DFT results

| compound | system | functional | remark | result |
|---|---|---|---|---|
| freestanding HfO2 membrane with (-111) faces and 5 cation layers, derived from the monoclinic P21/c polymorph | 2 N substituted for 3 O, 1× per 44 Å² surface cell on each side | r2SCAN on r2SCAN+rVV10 geometries | not checked against measurements | E_surf (mean of both faces, relative to the crystal and free NH3 and H2O at 0 K) 3.30 J/m²; formation energy relative to bulk monoclinic P21/c and gas-phase NH3 and H2O at 0 K 897.5 meV per cation; total energy change from the clean film per replacement of 3 O by 2 N, with NH3 uptake and H2O release (exothermic if negative) 5.542 eV; absolute vacuum-level difference between the two surfaces 0.00 eV |
| antipolar o-ZrO2 (100) film (Pbca, freestanding, 6 cation layers thick) | indexing cell 10.1 Å × 5.3 Å × 5.1 Å, HCl uptake of 1 per 27 Å² per side | PBEsol on r2SCAN+rVV10 geometries | not checked against measurements | E_surf (mean of both faces, relative to the crystal and free HCl at 0 K) 0.59 J/m²; energy above the monoclinic bulk (space group P21/c), with HCl referenced to the free molecule at 0 K 206.4 meV per cation; energy of the parent bulk crystal relative to the bulk monoclinic (P21/c) phase 41.0 meV per cation; total-energy change on adsorption per HCl added to the pristine slab (negative if stabilizing) -1.890 eV |
| nonpolar o-phase (Pbcn) Hf0.5Zr0.5O2 (100) film with 6 layers of metal ions and vacuum on both sides | hkl relative to a 4.9 Å × 5.7 Å × 5.2 Å cell, alternating Hf and Zr cation planes, unpassivated | PBEsol on r2SCAN+rVV10 geometries | not checked against measurements | E_surf (mean of both faces) 1.86 J/m²; ΔE_tot w.r.t. the bulk P21/c phase 719.6 meV per cation; energy of the parent bulk crystal relative to the bulk monoclinic (P21/c) phase 146.2 meV per cation; absolute vacuum-level difference between the two surfaces 0.00 eV |